HSE06 on r²SCAN geometries run on amorphous InGaZnO4 (cooled at 270 K/ps), O atom (bonded to 1 In and 2 Ga; 3.11 Å from the defect) at interstitial H (charge -1; as a hydroxyl; nearest metals Ga at 2.5 Å, Ga at 2.6 Å, Zn at 2.6 Å, In at 2.7 Å and Ga at 2.8 Å) (remark: such values missed their lab check; a learned potential made the glass; it may ionize in a larger cell; metals trap two of the electrons, and in HSE06 such forms are almost never as stable as charge +1; includes a lasting rearrangement of the glass) finished: ¹⁷O quadrupole coupling constant (C_Q) = 4.80 MHz